Calculated properties

CsCl-type RuAl, (001) biaxial strain, ε_∥ = +2.4%, ε_⊥ = 0 by WC -> density of states N(E) averaged over approximately E_F ± 0.2 eV 0.822 states/eV per atom, Fermi-surface average of v_F 5.384 10⁵ m/s
In₄GaPSb₄ in Cm, #8, -2% biaxial strain parallel to (010) by PET-MAD-S 1.6+D3(BJ) (machine-learned potential) -> E_strain 7.615 meV/atom, direction-averaged in-plane stress σ_ip (positive for tension) -1.986 GPa
HfTaSi₄ in Pmma, #51 by SevenNet-0 (machine-learned potential) -> frequency of the lowest Γ-point optical mode (negative values denote imaginary frequencies) 37.33 cm⁻¹
Sn₃CdO₄ in C2/m, #12 by PBE0 -> computed energy band gap 2.29 eV
SrV₂P₄O₁₄ in P1̄, #2, +1.5% [010] uniaxial strain, lateral dimensions fixed by GGA-PBEsol -> mean nearest-neighbour distance 1.619 Å, shortest V nearest-neighbour distance 1.935 Å, d_max from V to its first coordination shell 2.093 Å
MnAl2O4 spinel in Fd-3m, -0.8% biaxial strain in the (001) plane by r²SCAN -> computed energy band gap 3.22 eV
HfZrS4 in P2/m, +2% biaxial strain in the (100) plane by GW (G₀W₀@PBE) -> computed energy band gap 1.70 eV
ordered Ge₁.₅Si₁.₅N₄ in P6̄, #174 by r²SCAN -> volume 11.3 Å^3/atom